Within PET-MAD-S 1.6 (machine-learned potential), a 2D sheet of MoS2 is found to have a lowest Γ-point phonon frequency excluding acoustic modes (imaginary reported as negative) of 260.4 cm⁻¹.
Sn2CSi5 (Cm) was studied in PBE, where its lowest Γ-point phonon frequency excluding acoustic modes (imaginary reported as negative) equals 45.06 cm⁻¹.